Calculated properties

## hexagonal SiC (4H, P6₃mc) with 1.3×10²¹ Zn atoms/cm³ occupying 2.78% of the C positions, periodic supercell, dopant charge state q = 0, h site next to 4 Si, undoped r2SCAN cell parameters, site point group 3m, SOC not included
TASK on r²SCAN geometries results
remark: not checked against measurements; another form is close in energy, and other methods may prefer it
shift due to doping of the lowest-energy majority-spin level arising from the splitting of the valence band maximum (VBM): -0.156 eV
spectral weight w of the lowest-lying sublevel of the majority-spin valence-band edge: 81 %
change in energy with doping of the next-to-lowest level split from the top of the valence band, for majority spin: 2.187 eV
spectral weight of the 2nd-lowest sublevel of the split VB edge for majority spin: 12 %

## phosphorus-doped 2H-MoS2 (P63/mmc) at a doping level of 5.8×10²⁰ atoms/cm³ (1.56% S-site substitution), layered crystal in bulk form, neutral dopant superlattice, r2SCAN+rVV10 cell parameters of the undoped host, SOC excluded
r²SCAN on r²SCAN+rVV10 geometries results
remark: not checked against measurements
hole Fermi energy (Ev − EF) with the acceptors replaced by host atoms and their holes compensated by jellium: 0.320 eV

## zinc-blende GaAs (F-43m), interstitial Cr, charge +1, 5 unpaired electrons
HSE06 hybrid DFT results
Cr self-force constant (same in all directions): 4.9 eV/Å²

## the reaction Sc(Me-amd)Cp2* → Sc(CH3NC(CH3)NCH2)Cp2* + H* on Al/Sc-terminated Al3Sc(111) precovered with 2.5 CH3CH(CH2)CH3 per nm², 2.03 nm² cell, Me-amd: N,N'-dimethylacetamidinate
harmonic transition-state theory on rev-vdW-DF2 results
remark: this method missed its lab check on clean surfaces' barriers; any barrier to entering the layer is left out; may be too fast, as any rise to the separated fragments isn't counted
log10(sr) at 300 °C, with sr the reactive sticking coefficient without blocking by the layer: -5.9

## gas-phase ligand exchange Zr(N(CH3)2)4 + Zn(C2H5)2 → Zr(N(CH3)2)3(C2H5) + Zn(N(CH3)2)(C2H5)
collision-limit rate theory on ωB97M-V//ωB97X-D3(BJ) results
remark: not checked against measurements; no saddle was found, and the real rate may be far lower
upper bound on log10(k∞/cm³ molecule⁻¹ s⁻¹) at 100 °C: -18.9
upper bound on log10(k∞/cm³ molecule⁻¹ s⁻¹) at 200 °C: -16.7
upper bound on log10(k∞/cm³ molecule⁻¹ s⁻¹) at 300 °C: -15.2
upper bound on log10(k∞/cm³ molecule⁻¹ s⁻¹) at 400 °C: -14.2

## wurtzite ZnO with Na on 8.33% of the cation sites and compensating vacancies on 4.17% of the O sites, stress-free, one quasi-random Zn44Na4O46 cell, single domain
DFT (PBEsol) results
remark: not checked against measurements; the gap is narrow, which makes responses unsure
piezoelectric stress constant e33: 1.12 C/m2
piezoelectric stress constant e31: -0.54 C/m2
piezoelectric stress constant e15: -0.45 C/m2
effective piezoelectric stress coefficient e31,f of a clamped film: -1.10 C/m2

## RuAl(110) with 4.0 Cl per nm² on its terrace, etch step *RuCl3 + *Cl → RuCl4(g) (the Ru is an adatom, and takes Cl from the terrace), 1.00 nm² cell
RPBE//r²SCAN+rVV10 results
remark: not checked against measurements; its electronic state is in doubt; r2SCAN+rVV10's magnetism here may be an artefact
reaction energy to the adsorbed products, before desorption: -0.44 eV

## diffusion of the pair of substitutional Al and a vacancy on Ni sites along the (011) twin boundary in MnP-type NiSi
RPBE results
remark: not checked against measurements
E_segr vs the same defect in bulk NiSi (<0 = bound): -0.62 eV